First-principles data

Hg3Zn2Se5 (Cm) | r²SCAN | shortest distance from Hg to its first shell of neighbours 2.660 Å | longest distance from Hg to its first shell of neighbours 2.679 Å
Cd$_5$HgS$_3$Te$_3$ (Cm, no. 8) | HSE | shortest distance from Hg to its first shell of neighbours 2.617 Å | longest distance from Hg to its first shell of neighbours 2.784 Å
Cd$_2$HgZnS$_4$ (Pm, no. 6) | r²SCAN | shortest distance from Hg to its first shell of neighbours 2.543 Å | longest distance from Hg to its first shell of neighbours 2.559 Å